Crystal; Symmetry; Theory; Remark; ΔEf [eV per atom]
LiAgSc2S4; I-4; DFT (r2SCAN); -; -1.59
Li2ZnAsS4; I-42m; DFT-PBEsol; -; -0.68
Ge4S3Se3Te2; P3m1; hybrid DFT (HSE06); doubtful: it includes the strain energy of another functional's geometry; -0.01
Mo3Ru; P2/m; r²SCAN+SOC; doubtful: it includes the strain energy of another functional's geometry; 0.12